At the r²SCAN level, the rearranged defect that began as C on Ca's site in CaSi2 (R-3m) (remark: a host atom left its site as it relaxed) shows a relaxation volume (192-site supercell) of -5.0 Å³, a distance from the defect atom to the nearest Si atom of 1.76 Å, a distance from the C defect atom to the center of the site where it began of 1.84 Å and a Bader charge of the C defect atom of -2.48 e.